Calculated properties

| Compound | Case | Theory | Remark | Peak cross-section of the O K-edge absorption (1st of 3 peaks) [Mb] | Peak cross-section of the O K-edge absorption (2nd of 3 peaks) [Mb] | Peak cross-section of the O K-edge absorption (3rd of 3 peaks) [Mb] |
|---|---|---|---|---|---|---|
| amorphous In-Ga-O with In:Ga = 3:1 | O atom (neighbours Ga at 1.81 Å (which has 5 O), In at 2.08 Å (5 O), In at 2.09 Å (6 O)), quenched sample no. 1, free of defects, convolved with a 1 eV broadening function, energies calibrated on the observed peak of ZnO | LAK with a full core hole on r2SCAN geometries | not checked against measurements; a learned potential made the glass | 0.90 | 0.77 | 0.55 |